Q: What does r2SCAN+rVV10 give for a BeSiSb₂(001) slab (#122)?
A: The γ_surf is 1.08 J/m^2.

Q: What does r2SCAN+U+rVV10 give for DyCuO3 (Pnma) (remark: 4f moments left out)?
A: The net magnetization is 0.00 Bohr magnetons per atom.

Q: What does HSE06 give for BiSb₃O₆ (#198)?
A: The formation energy from the elements is -1.14 eV per atom.

Q: What does HSE06+D3 give for GaSeCl (Pmn21)?
A: The net magnetization is 0.00 Bohr magnetons per atom.

Task: estimate the r2SCAN result for Zn₂NiTi (#216).
Answer: compression modulus 148 GPa

Task: estimate the r2SCAN result for the (131) surface of TaMo (Cmmm).
Answer: electron work function 4.66 eV

Task: estimate the PBEsol result for a Ga₄ZnNi(001) slab (#123) (nonmagnetic calculation).
Answer: γ_surf 0.94 J/m^2

Q: What does TASK give for TiAu₂Cu₂S₄ (#132)?
A: The calculated electronic band gap is 1.48 eV.

Q: What does r2SCAN give for Ga₂Mg₃SiO₈ (#212)?
A: The shear modulus G is 111 GPa and the Young's modulus is 281 GPa.

Q: What does r2SCAN0 give for K₂Hf₃O₈ (#2) (remark: without LO-TO splitting)?
A: The highest optical phonon frequency at Γ is 1004 cm-1.

Task: estimate the phonons alone in PBEsol, with the spins held in order, at 300 K result for ordered MnCo₂Ge₀.₅Si₀.₅ (#123).
Answer: phonon contribution to the electrical resistivity at room temperature 11.80 μΩ·cm and electron mean free path due to electron-phonon scattering at room temperature 11.9 nm

Q: What does r2SCAN+U give for hexagonal MnK₂F₆?
A: The formation energy from the elements is -2.94 eV per atom.